| compound | symmetry | case | method | remark | highest Γ-point phonon frequency [cm-1] |
|---|---|---|---|---|---|
| Ga2AlN3 | P3m1 | - | LDA | without LO-TO splitting | 764 |
| YPb₂TaO₆ | #38 | +4.5% strain applied along the [010] axis | PBE | without LO-TO splitting | 781 |